Simulation summary

ordered Sn0.5Ge1.5C in P3m1 (+1.6% (0001) biaxial strain) was studied in r²SCAN, where its ε_zz (z normal to the (0001) plane) equals -0.548 %.
Sn3GeS2Se6 in P3m1 (-1.6% biaxial strain in the (0001) plane) was studied in r2SCAN+D3(BJ), where its ε_zz (z normal to the (0001) plane) equals 1.249 %.
Within r²SCAN, Sn3Si4C3 in R3m (+3% (0001) biaxial strain) is found to have an ε_zz (z normal to the (0001) plane) of -1.079 %.
Within r²SCAN, FrBe2BO3F2 in R32 (+2% (0001) biaxial strain) is found to have an ε_zz (z normal to the (0001) plane) of -2.203 %.
Within r2SCAN+D3(BJ), γ-indium monoselenide in R3m (+2.4% (0001) biaxial strain) is found to have an ε_zz (z normal to the (0001) plane) of -1.879 %.
Within r²SCAN, CaZn3SeTe3 in R3m (-1.6% (0001) biaxial strain) is found to have an ε_zz (z normal to the (0001) plane) of 1.062 %.
Within r2SCAN+D3(BJ), Sn4TiS4Se6 in P3m1 (+0.75% (0001) biaxial strain) is found to have an ε_zz (z normal to the (0001) plane) of -0.564 %.
LaBiAl2O6 in R3 (+2% (0001) biaxial strain) was studied in r²SCAN, where its ε_zz (z normal to the (0001) plane) equals -0.810 %.
Within r2SCAN+rVV10, HfZrPtSe6 in P3m1 (-0.5% (0001) biaxial strain) is found to have an ε_zz (z normal to the (0001) plane) of 0.382 %.
GeSi2 in P-3m1 (-0.5% (0001) biaxial strain) was studied in r²SCAN, where its ε_zz (z normal to the (0001) plane) equals 0.183 %.
Zr3SSe5 in P3m1 (-1% (0001) biaxial strain) was studied in r2SCAN+D3(BJ), where its ε_zz (z normal to the (0001) plane) equals 0.434 %.
Within r2SCAN+D3(BJ), 1T-tin diselenide in P-3m1 (+1.5% (0001) biaxial strain) is found to have an ε_zz (z normal to the (0001) plane) of -1.429 %.